First-principles data

r2SCAN gives a (221)-oriented Heusler Rh2MnSn surface an E_vac − EF of 4.26 eV. r2SCAN gives LaRu5 [P6/mmm] a magnetic moment per atom of 0.81 μB per atom.